formula & case & functional & remark & ¹⁷O QCC (C_Q) [MHz] & EFG asymmetry parameter η \\
\hline
amorphous InZnO_x (In/Zn = 1/2) & O atom (bonded to 2 In and 2 Zn at 2.03 to 2.24 Å), defect-free, melt-quenched sample 5 & r²SCAN & such values missed their lab check; a learned potential made the glass & 4.16 & 0.76 \\